formula	symmetry	system	method	remark	result
oxygen vacancy in amorphous mixed In–Zn oxide, metal ratio In:Zn = 1:1	-	162-atom sample no. 4	r2SCAN + transition-state theory	a learned potential made the glass; not checked against measurements	log10 D_eff [cm²/s] (T = 200 °C, E_F = CBM, trapping at q = 0) -15.3; log10 D_eff [cm²/s] (T = 300 °C, E_F = CBM, trapping at q = 0) -12.8
In-Ga-Zn oxide (amorphous, 1:4:1 metal atomic ratio)	-	O atom (bonded to 1 In and 2 Ga; 2.42 Å from the defect) at interstitial H (charge -1; as H on metal; nearest metals Ga at 1.6 Å, Zn at 1.8 Å, Ga at 2.8 Å, Ga at 2.9 Å and Ga at 3.0 Å)	r²SCAN	such values missed their lab check; a learned potential made the glass; usually not the lowest form at this charge	¹⁷O quadrupolar coupling constant C_Q 4.39 MHz; asymmetry η_Q of the quadrupole coupling tensor 0.21
single Ti atom adsorbed on Rh(111) at a biaxial strain of −3%	-	-	r2SCAN+rVV10	not checked against measurements; the slab's magnetism may be an artefact	adatom migration barrier for hopping in the most favourable direction 0.270 eV
copper dialuminide	I4/mcm	freestanding 0.99-nm-thick (110)-oriented thin film, 9 atomic layers, both faces Al-terminated and cut 1.35 Å above the next Al layer, with 4.9 Cl atoms/nm² adsorbed in an ordered layer on the top face	r²SCAN	-	Cl height above the topmost atom of the film 1.80 angstrom; shortest Cl–Al adsorbate–substrate distance 2.34 angstrom
Hf0.5Zr0.5O2/SiO2 bilayer on (001) silicon	-	Si atom (bonded to 4 O at 1.60 to 1.68 Å; 2.2 Å from the defect's centre; 1.0 Å into the amorphous SiO2 from the SiO2/Hf0.5Zr0.5O2 interface nearest the channel's lower face) at interstitial H (charge +1; 1.0 Å into the amorphous Hf0.5Zr0.5O2 from the SiO2/Hf0.5Zr0.5O2 interface nearest the channel's lower face) in a stack	HSE06 ΔSCF	atoms' shifts narrowly missed their lab check; one small model of the interface; the frozen core made Si's shifts 12% too large in test molecules	Si 2p core-level shift relative to the same atom in the defect-free structure 1.09 eV
gallium on the silicon site near the interface of a-SiO2 on a-InGaZnO4	-	1.0 Å into the amorphous SiO2 from interface 2, at a site bonded to 4 O	HSE06	one site in one model	net magnetic moment (spin only) in charge state 0 1 μ_B; nearest-neighbour distance of the Ga atom (Ga–O), q = 0 1.809 angstrom; IAO partial charge on Ga (charge state 0) 1.22 e; Hirshfeld spin on the main spin-bearing atom, O, q = 0 0.71 μ_B
4H-carborundum	P6_3mc	vanadium dopant on a silicon site, 4H polytype, charge -1, spin 1, on the quasi-cubic site of Si, about C3v symmetry, nucleus: C with 3 Si at 1.84 to 1.85 Å and 1 V at 2.03 Å, 2.03 Å from the atom with the most spin, mean of 3 alike	DD-PBE0 on HSE06 geometries	-	isotropic HFCC for ¹³C -11.9 MHz; dipolar part of the ¹³C hyperfine interaction, (A∥ − A_iso)/2 0.39 MHz; spin-up minus spin-down electron count in the atom's Voronoi cell 0.003 electrons
α-cristobalite SiO2(101) with 4.9 Q³ silanols/nm²	-	C atom (in C4H12NOSi; bonded to 3 H and C; one of 3 alike) of the adsorbed product of the step O-SiH2(NHtBu)* + OH → O-SiH(NHtBu)(OH)* + H (earlier: SiH2(NHtBu)2 binds at O-H and loses NHtBu as tBuNH2), coverage 0.61 per nm²	PBEsol ΔSCF on r2SCAN+rVV10 geometries	its lab check passed, but had no case like this; the product may have lower forms	C 1s core-level binding energy (CLBE, from the surface's pre-adsorption vacuum level, aligned to one measured peak) 290.28 eV
bare (110)-oriented RuO2 surface	-	ordered monolayer of the amine C18H39N (R-NH2 → RNH2*, R = octadecyl)	optB88-vdW on rev-vdW-DF2 geometries	not checked against measurements; r2SCAN+rVV10's magnetism here may be an artefact; a small difference, which magnifies errors; at one density or more, without spin, though the layer may be magnetic	grafting energy per additional molecule between grafting densities of 2.55 and 3.40 nm⁻² (negative = favourable) -3.5 eV; grafting energy per additional molecule between grafting densities of 3.40 and 5.10 nm⁻² (negative = favourable) -2.2 eV
the reaction Ru(C6H6)(chd)* → Ru(chd)* + C6H6* on Ru(10-15) precovered with 5.9 NH per nm²	-	1.69 nm² cell, chd: 1,3-cyclohexadiene	RPBE//rev-vdW-DF2	the layer rearranges into a higher form than its reference, and a lower one may exist; the search may have missed a lower arrangement of the layer	transition-state energy relative to the gas-phase reactant 1.27 eV
C substituting for Si at the coincidence interface of tetragonal WSi2(110) with Si-terminated 3C-SiC(111)	-	one solute atom per 0.71 nm², matched at 4:9 surface cells, rotated by 0.2°, SiC strained by -1.7% and -2.5%	PBEsol	the same calculation in r2SCAN missed its lab check; an idealized interface, with no sites tried inside the SiC; a lower, rearranged form isn't counted; includes a transfer of charge that parted faces wouldn't have	free-surface minus interface segregation energy per solute atom (Rice-Wang, negative = embrittling), with the solute on the SiC fracture surface -0.77 eV
the reaction Si3H8* → SiH3SiHSiH3* + H* on Si-terminated tetragonal WSi2(112) precovered with 4.0 N(CH3)2 per nm²	-	1.24 nm² cell	RPBE//rev-vdW-DF2	not checked against measurements	reaction energy with each species adsorbed separately 0.87 eV
non-crystalline In-Ga oxide of metal composition In:Ga = 3:1	-	O atom (bonded to 3 In; 3.72 Å from the defect) at an O vacancy (charge +2; the missing O was bonded to 2 In and 2 Ga; nearest metals Ga at 2.2 Å, Ga at 2.3 Å, In at 2.3 Å, In at 2.4 Å and Ga at 3.6 Å)	LAK on r2SCAN geometries	such values missed their lab check; a learned potential made the glass	¹⁷O quadrupolar coupling constant C_Q 5.23 MHz
bare (111)-oriented Ir	-	band of the symmetric Ir-Al stretch of Al bonded to two C and three Ir (one mode per cell) at the reacting site before the step Cl* + AlMe2* → AlMe2Cl (earlier: AlMe2Cl monomer dissociates at its bond to Cl), 1.0 nm² cell	PBEsol	such values missed their lab check in r2SCAN+rVV10	harmonic normal-mode frequency 301 1/cm
freestanding (110)-oriented rutile TiO2 (P42/mnm) film 6 cation layers thick	-	2×1 cell, bare, doped with 2 Sc for Ti and 1 O vacancy per 38 Å² cell, dopants in the middle layers	one-shot HSE06 on r2SCAN+rVV10 orbitals and geometries	not checked against measurements; the k-mesh can miss a band edge	E_vac − E_VBM at the surface with the higher E_vac 8.25 eV; IP (surface with the lower vacuum level) 8.14 eV
ZnSe (F-43m) with Ga on 6.25% of the Zn sites (1.4×10²¹ cm⁻³)	-	periodic array of neutral dopants, at the undoped r2SCAN lattice, no spin-orbit coupling	HSE06 on r2SCAN geometries	not checked against measurements; a negative gap means that bands overlap; its carriers are neither clearly free nor bound	theoretical gap between occupied and unoccupied bands of the doped supercell at the sampled k-points -0.221 eV
short-circuited TiC(110)/wurtzite AlN(0001)/TiC(110) capacitor	-	8 cation planes thick, rock-salt TiC strained to fit the film, single domain, at the interface that the polarization points toward	r2SCAN+rVV10	not checked against measurements; an electrode reconstructed; an interface reacted	number of contacts per unit area between film Al and electrode Ti atoms 21.6 per nm²; min. contact length (film Al to electrode Ti) 2.60 angstrom; mean contact distance d(Al_film–Ti_electrode) 2.95 angstrom
Si–Si bond rupture in aqueous medium with OH⁻ as the etching species (silicon represented by the cluster SiF3–SiH2SiH3)	-	3 further explicit waters, etchant at 1 mol/L, associative path	ωB97M-V/SMD//B3LYP-D4	this method missed its lab check; the change with temperature is unreliable	Gibbs free energy barrier at 80 °C (largest rise from the reactants or any preceding minimum) 61.9 kJ mol⁻¹; lg(k/s⁻¹) per bond from Eyring theory at 80 °C and c(etchant) = 1 mol/L 3.7
sapphire (aluminum(III) oxide)	-	gallium–carbon complex (Ga_Al–C_O), charge 0, spin 1, about C1 symmetry, nucleus: O with 4 Al at 1.86 to 1.99 Å, 2.73 Å from the atom with the most spin, mean of 2 alike	PBEsol on HSE06 geometries	-	isotropic ¹⁷O hyperfine constant A_iso -11.1 MHz; A_dip(¹⁷O) (A∥ = A_iso + 2A_dip) -3.72 MHz; ¹⁷O C_Q 2.10 MHz; spin-up minus spin-down electron count in the atom's Voronoi cell 0.048 electrons
parallel-stacked CdI2-type ZnBr2-on-ZrS2 bilayer, AbC BcA	-	sites lettered from the bottom, anions in capitals, strained to a common lattice	HSE06 on r2SCAN+rVV10 geometries	not checked against measurements	theoretical band gap 2.08 eV
V_O defect in the vicinity of the interface between HfO2/SiO2 and Si0.75Ge0.25(001) coherently strained to Si	-	0.7 Å into the amorphous SiO2 from interface 1, the upper (001) face of Si0.75Ge0.25 against SiO2, total charge 0, reaction: Si-Si + H2O → Si-OH + H-Si	HISS	one path at one site in one model; not checked against measurements	forward energy barrier 0.82 eV; reverse reaction barrier 2.42 eV; ΔE_rxn -1.59 eV
molybdenum monophosphide	P-6m2	vacancy-mediated migration of gallium, on Mo's site, paired with a vacancy of Mo	optB86b-vdW on r2SCAN geometries	the same calculation in r2SCAN missed its lab check; a structure wasn't relaxed in its final electronic state	activation energy for diffusion with a frozen-in vacancy concentration 3.22 eV
OH-covered amorphous HfO2 (6.7 nm⁻²) whose OH was then replaced by Cl at 3.3 nm⁻²	-	recoil ejection of HfCl from the surface, kick along the outward normal to the group HfCl as a whole with ligands that it shared with its neighbours, which has 5 Hf-O, 1 Hf-Cl and 1 Cl-Hf bonds to the surface and whose Hf lies 3.39 Å below the highest atom, 1.19 nm² cell at 0 K, one trajectory after a recoil of 14.33 eV, the departing fragment being the kicked atoms with any ligands that hung on them, less any that have broken away	r2SCAN molecular dynamics	may be off, as the trajectory didn't conserve energy well; a learned potential made the glass	Δz of the departing fragment at 14.8 fs 0.52 angstrom; Δz of the departing fragment at 31.3 fs 1.01 angstrom; Δz of the departing fragment at 52.3 fs 1.52 angstrom; Δz of the departing fragment at 77.8 fs 2.01 angstrom; Δz of the departing fragment at 107.8 fs 2.51 angstrom; Δz of the departing fragment at 140.8 fs 3.01 angstrom
interstitial H near the interface of SiO2 on relaxed Si0.25Ge0.75(001)	-	8.7 Å into the Si0.25Ge0.75 from interface 1, bonded to 1 Ge + 1 Si at charge +1, bonded to 1 Si at charge -1	HSE06	one site in one model; its depth differs with its charge	net magnetic moment (spin only) in charge state +1 0.00 μ_B; nearest-neighbour distance of the H atom (H–Si), q = +1 1.568 angstrom; IAO partial charge on H (charge state +1) -0.12 e